formula  system  method  remark  result
freestanding ZrO₂ membrane with (110) faces and 8 cation layers, derived from the monoclinic P21/c polymorph  clean surface  HSE06 on r2SCAN+rVV10 geometries  not checked against measurements  surface energy (mean of both faces) 1.37 J/m²; energy relative to the bulk monoclinic (P21/c) phase 412.1 meV per cation; magnitude of the difference between its faces' vacuum levels 0.00 eV
slab model of the tetragonal Hf₀.₅Zr₀.₅O₂ (101) surface (P42/nmc, free-standing, 5 cation layers)  hkl for a 3.6 × 3.6 × 5.2 Å cell, Hf/Zr planes alternating, 1 × (O → 2 Cl) per face per 45 Å²  r2SCAN+rVV10  not checked against measurements  surface energy (mean of both faces, relative to the crystal and free HCl and H2O at 0 K) 0.70 J/m²; energy relative to the bulk monoclinic (P21/c) phase and free HCl and H2O at 0 K 292.8 meV per cation; energy of the crystal that it was cut from relative to the bulk monoclinic (P21/c) phase 94.9 meV per cation; energy change from the bare film (per O replaced by 2 Cl, taking up HCl and giving off H2O, negative if favorable) -2.262 eV; magnitude of the difference between its faces' vacuum levels 0.01 eV; change in ionisation energy from the bare film (from the bulk band edge, mean of both faces) 1.09 eV